Formula  Symmetry  System  Functional  Remark  Result  observed
cubic perovskite LaAlO3  -  -  DFT (LDA)  doubtful: it includes the strain energy of another functional's geometry  ΔE_f -3.72 eV/atom  LaAlO3 (perovskite, R-3c): formation enthalpy = -1801.6 kJ/mol, or -3.7345 eV/atom (298 K)
TaSbRh6  P4/mmm  1/1 SL  SevenNet-0 (machine-learned potential)  -  B_0 245 GPa  -
AgCuCdSnSe2S2  C2  1/1 SL  revPBE0  -  median photon energy of the optical transitions 5.735 eV  -
L12 Ni3Mn  Pm-3m  -  PET-OMat-S (machine-learned potential)  -  ΔE_f -0.13 eV/atom  -
Ta2NbMo3  R-3m  -  r2SCAN+SOC  doubtful: it includes the strain energy of another functional's geometry  ΔE_f 0.02 eV/atom  -
TaNiPt  C2/m  2 + 2 superlattice  PBEsol+DMFT  -  max. long-lived d moment (PM state) 0.052 μB; largest instantaneous d-electron local moment 1.044 μB; m*/m_band 1.127  -
Fe2PtPdSi2  P4mm  -  rSCAN  -  total magnetic moment per atom 0.65 μB per atom  -
HfTiI5Br  Cm  1/1 SL  DFT (LDA)  doubtful: it includes the strain energy of another functional's geometry  ΔE_f -1.31 eV/atom  -